Calculated properties

Within HSE06 hybrid DFT, Sr2ScRuO6 (Fm-3m) (remark: not the ground state) is found to have a formation energy per atom of -2.58 eV per atom. Within BEEF-vdW, CoGaAl2 (Cmcm) is found to have a formation energy per atom of -0.28 eV per atom. Within r2SCAN meta-GGA, Na2PtSe2 (Cmc21) is found to have a formation energy per atom of -0.97 eV per atom. Within GAM, ZnTa2O6 (Imm2) is found to have a formation energy per atom of -2.12 eV per atom. Mg2MnHf3Ir6 (Immm) was studied in r2SCAN meta-GGA, where its formation energy per atom equals -0.87 eV per atom. Within HSE06 hybrid DFT, Pt8Ni2ZnHg (I4/mmm) is found to have a formation energy per atom of -0.28 eV per atom. BaRh2GeAs (I4mm) was studied in r²SCAN+SOC, where its formation energy per atom equals -0.90 eV per atom. Within TM, CdIn2GeO6 (R-3) is found to have a formation energy per atom of -1.58 eV per atom. ordered Cd0.6Mg0.4Te (I-4m2) was studied in LDA+SOC (remark: doubtful: it includes the strain energy of another functional's geometry), where its formation energy per atom equals -0.53 eV per atom. Within DFT-LDA, KIF (I4/mmm) (remark: doubtful: it includes the strain energy of another functional's geometry) is found to have a formation energy per atom of -2.02 eV per atom. Within HSE06 hybrid DFT, CaHfGa (P4/nmm) is found to have a formation energy per atom of -0.26 eV per atom. BaMgS2O8 (R-3) was studied in DFT-LDA (remark: doubtful: it includes the strain energy of another functional's geometry), where its formation energy per atom equals -2.50 eV per atom. Within r2SCAN meta-GGA, Ga2GeSb2Te7 (P-3m1) (remark: doubtful: it includes the strain energy of another functional's geometry) is found to have a formation energy per atom of -0.14 eV per atom. Within r²SCAN+rVV10, MnPd2O6 (P-31m) is found to have a formation energy per atom of -0.97 eV per atom. Within DFT (PBEsol), rhombohedral LaCuO3 is found to have a formation energy per atom of -2.09 eV per atom. CdHg5Se3Te3 (P3m1) was studied in WC (remark: doubtful: it includes the strain energy of another functional's geometry), where its formation energy per atom equals -0.21 eV per atom. Cd3Mn3S2Se4 (P-3m1) was studied in r2SCAN meta-GGA (remark: not the ground state), where its formation energy per atom equals -0.79 eV per atom. YZrSb (P4/nmm) was studied in optB88-vdW, where its formation energy per atom equals -0.82 eV per atom. Within r²SCAN+SOC, Sn2Si7C (R3m) (remark: doubtful: it includes the strain energy of another functional's geometry) is found to have a formation energy per atom of 0.24 eV per atom. Within BEEF-vdW, Cs2Rb2AuBr3 (Cmmm) is found to have a formation energy per atom of -1.60 eV per atom. ZnTiO3 (Cmc21) was studied in WC (remark: doubtful: it includes the strain energy of another functional's geometry), where its formation energy per atom equals -2.39 eV per atom. In experiments on ZnTiO3 (R-3), the formation enthalpy is -309.1 kcal/mol, or -2.681 eV/atom (298 K). Within PET-MAD-S 1.6+D3(BJ) (machine-learned potential), InAlS3 (C2/m) is found to have a formation energy per atom of -1.00 eV per atom. Zr2ZnGe (P4/mmm) was studied in DFT (PBEsol), where its formation energy per atom equals -0.43 eV per atom. Within r2SCAN meta-GGA, Rh4AlGaSi4 (C2/m) is found to have a formation energy per atom of -0.66 eV per atom.